Calculated properties

Within r2SCAN+rVV10, a wurtzite-phase Al0.75Sc0.25N (0001) layer between two grounded Co (0001) contacts (8 cation planes thick, ordered alloy with zigzag chains of the rarer cation, hcp Co strained to fit the film, abrupt single-domain model, planes counted from the interface that the polarization points away from) (remark: not checked against measurements; an electrode reconstructed) is found to have a N(E_F) in cation plane 7 of 0.0059 per eV per cation and a N(E_F) in cation plane 8 of 0.027 per eV per cation.